Calculated properties

Calculations on t-Hf₀.₅Zr₀.₅O₂:Sr (P42/nmc) with 3.12% Sr on the cation sublattice and 1.56% charge-compensating V_O on the O sublattice (epitaxial constraint: polar phase (111), biaxial strain -2%, orientation of lowest energy for this phase, 1 SQS, Zr₁₆Hf₁₅SrO₆₃) with DFT-r2SCAN (remark: not checked against measurements; the tetragonal cell is distorted, and is tetragonal only on average) yield a shortest pseudocubic lattice parameter of 5.106 Å, an intermediate pseudocubic lattice parameter of 5.116 Å and a longest pseudocubic axis of 5.156 Å.